Simulation summary

ordered Hf0.5Ti0.5Au (P4mm), P = 7.5 GPa
functional: mBEEF
DOS within ~0.2 eV of EF: 0.469 states/eV per atom
average vF: 4.716 10⁵ m/s

BaLaNb2O6 (P4/mmm)
functional: optPBE-vdW
DOS within ~0.2 eV of EF: 0.389 states/eV per atom

Au2CuSbSe4 (I-42m), P = 1.5 GPa
functional: TM
DOS within ~0.2 eV of EF: 0.438 states/eV per atom

ordered SnSSe0.5Te0.5 (P3m1)
functional: DFT (LDA)
DOS within ~0.2 eV of EF: 0.236 states/eV per atom